Calculated properties

zirconium sulfide ZrS2 in R-3m, #166, biaxial ε∥ = -0.5%, (0001) plane by LDA (VWN) → calculated smallest direct gap 1.412 eV
magnesium mercury zinc selenide MgHg2Zn2Se5 in I-4m2, #119 by HSE03 → calculated smallest direct gap 1.192 eV
scandium calcium bismuth oxide ScCa2BiO6 in R3, #146, shear strain of +2.25% between the [0001] and [11-20] directions by M06-SX → calculated smallest direct gap 4.570 eV
SrAlGaB2O7 in R3, -3% biaxial strain in the (0001) plane by hybrid DFT (HSE06) → calculated smallest direct gap 6.142 eV, energy relative to the unstrained cell 14.90 meV/atom, mean in-plane stress, positive in tension -5.589 GPa
Be3Zn5S8 in P3m1 by DFT-PBEsol → calculated smallest direct gap 2.708 eV
Li2In2S3Se in C2 by r2SCAN+SOC → calculated smallest direct gap 2.471 eV
Cs2Mg2PSb in P4mm by vdW-DF-C09 → calculated smallest direct gap 1.063 eV
Mg1 S1 Se1 Zn1 in P6_3mc, #186, pressurized to 2 GPa by hybrid DFT (HSE06) → calculated smallest direct gap 3.247 eV
niobium vanadium sulfide Nb3VS10 in Pm, #6 by DFT (LDA) → calculated smallest direct gap 0.192 eV
indium aluminum phosphide InAl3P4 in P-4m2, #115, pressurized to 2 GPa by hybrid DFT (HSE06) → calculated smallest direct gap 2.248 eV
KRhSe2 in R3m by HISS+SOC → calculated smallest direct gap 2.394 eV
B1 Cu1 Hg1 Te4 Zn1 in I-4, #82 by r2SCAN0 → calculated smallest direct gap 1.921 eV